Simulation summary

According to anisotropic Eliashberg theory in r2SCAN, Li3B4C4 (P2/m) has an anisotropic Eliashberg Tc (r2SCAN) of 61.6 K. According to anisotropic Eliashberg theory in r2SCAN, Ti6SiC4 (Cmcm) has an anisotropic Eliashberg Tc (r2SCAN) of 0.0 K. According to anisotropic Eliashberg theory in r2SCAN, Zr3Mo3SiC5 (R3m) has an anisotropic Eliashberg Tc (r2SCAN) of 15.3 K. At the anisotropic Eliashberg theory in r2SCAN level, NbV2Si (P42/mmc) shows an anisotropic Eliashberg Tc (r2SCAN) of 17.3 K. According to anisotropic Eliashberg theory in r2SCAN, TaPdPt2 (Pmmn) has an anisotropic Eliashberg Tc (r2SCAN) of 0.0 K. According to anisotropic Eliashberg theory in r2SCAN, Sc2ReTc3 (P63/mmc) has an anisotropic Eliashberg Tc (r2SCAN) of 13.8 K. At the anisotropic Eliashberg theory in r2SCAN level, HfTaCN (P4/mmm) shows an anisotropic Eliashberg Tc (r2SCAN) of 12.2 K. According to anisotropic Eliashberg theory in r2SCAN, Zr5NbN6 (C2/m) has an anisotropic Eliashberg Tc (r2SCAN) of 19.0 K. According to anisotropic Eliashberg theory in r2SCAN, BaCa2Bi3 (P-62m) has an anisotropic Eliashberg Tc (r2SCAN) of 0.0 K. According to anisotropic Eliashberg theory in r2SCAN, SrCu2Ga (R-3m) has an anisotropic Eliashberg Tc (r2SCAN) of 0.7 K. According to anisotropic Eliashberg theory in r2SCAN, Th4OsCSb2 (P-3m1) has an anisotropic Eliashberg Tc (r2SCAN) of 2.9 K. According to anisotropic Eliashberg theory in r2SCAN, Ti3Pt3GaGeSi (Cm) has an anisotropic Eliashberg Tc (r2SCAN) of 0.0 K. According to anisotropic Eliashberg theory in r2SCAN, TaNb4C4N (C2/m) has an anisotropic Eliashberg Tc (r2SCAN) of 17.4 K. According to anisotropic Eliashberg theory in r2SCAN, Ti3B2N2 (R-3m) has an anisotropic Eliashberg Tc (r2SCAN) of 0.2 K. According to anisotropic Eliashberg theory in r2SCAN, ThHg3 (P63/mmc) has an anisotropic Eliashberg Tc (r2SCAN) of 0.4 K. At the anisotropic Eliashberg theory in r2SCAN level, NaIn4Se5 (I4/m) shows an anisotropic Eliashberg Tc (r2SCAN) of 6.7 K.